First-principles data

crystal, space group, case, method, net magnetic moment μ [Bohr magnetons per atom]
Hf2VSe6, C2/m, "sheet, 2 layers", PBE+D3(BJ), 0.13